Computed values

| Compound | Case | Method | Remark | Axial hyperfine parameter b of ⁹¹Zr (defined by A∥ = a + 2b) [MHz] |
|---|---|---|---|---|
| monoclinic ZrO2 | silicon-nitrogen pair (Si_Zr–N_O), charge 0, spin 1/2, on the O site with 4 Zr at a mean 2.21 Å, about C1 symmetry, nucleus: Zr with 6 O at 2.03 to 2.26 Å and 1 N at 2.46 Å, 2.46 Å from the atom with the most spin | r2SCAN on HSE06 geometries | this charge is never the stable one; the isotropic part lacks core polarization; in a test radical the isotropic part was over 25% off the all-electron value | -3.05 |